formula & symmetry & case & method & result \\
\hline
Bi6TeO12 & R-3 & temperature: 900, carriers: electrons, doping: 19 & r2SCAN meta-GGA & n-type power factor anisotropy at 900 K (AMSET, best-axis peak over worst-axis value at the same doping) 1.9; maximum n-type thermoelectric figure of merit at 900 K for an assumed κL 0.20; CBM deformation potential E_def 2.8 eV; high-frequency dielectric constant ε∞ used in the AMSET calculation 5.5; AMSET input static dielectric constant ε0 25.9; effective polar-mode energy Epo 50 meV \\
Mg3BiSb5 & I212121 & temperature: 900, carriers: electrons, doping: 19 & r2SCAN meta-GGA & n-type power factor anisotropy at 900 K (AMSET, best-axis peak over worst-axis value at the same doping) 2.5; maximum n-type thermoelectric figure of merit at 900 K for an assumed κL 2.09; CBM deformation potential E_def 2.4 eV; high-frequency dielectric constant ε∞ used in the AMSET calculation 14.9 \\
Hf4Zr6Co9AuSn2Bi8 & P-4 & temperature: 900, carriers: electrons, doping: 19 & r2SCAN meta-GGA & n-type power factor anisotropy at 900 K (AMSET, best-axis peak over worst-axis value at the same doping) 2.9; maximum n-type thermoelectric figure of merit at 900 K for an assumed κL 1.48; CBM deformation potential E_def 0.4 eV; high-frequency dielectric constant ε∞ used in the AMSET calculation 19.0; AMSET input static dielectric constant ε0 27.9; effective polar-mode energy Epo 31 meV \\
TaCu3Po4 & P-43m & temperature: 900, carriers: electrons, doping: 19 & r2SCAN meta-GGA & n-type power factor anisotropy at 900 K (AMSET, best-axis peak over worst-axis value at the same doping) 1.0; maximum n-type thermoelectric figure of merit at 900 K for an assumed κL 1.83; CBM deformation potential E_def 2.0 eV; high-frequency dielectric constant ε∞ used in the AMSET calculation 9.9; AMSET input static dielectric constant ε0 10.5; effective polar-mode energy Epo 9 meV \\